First-principles data

1. BaZnF4 (010) on an AgAlSe2 (101) substrate: r²SCAN+rVV10 W_sep 0.63 J/m2, d_min (film–substrate) 1.70 Å, interface dipole -2.22 eV
2. CdTe (110) on a CaPtF6 (01-12) substrate: r²SCAN+rVV10 W_sep 0.18 J/m2, d_min (film–substrate) 2.47 Å, interface dipole -0.22 eV
3. Ar (111) on a SrMg2Sb2 (0001) substrate: r²SCAN+rVV10 W_sep 0.15 J/m2, d_min (film–substrate) 3.29 Å, interface dipole -0.35 eV
4. P-6m2 WN(10-10) on P-3m1 Ac2O3(0001): r²SCAN+rVV10 (remark: this method failed a lab check: work of separation) W_sep 1.28 J/m2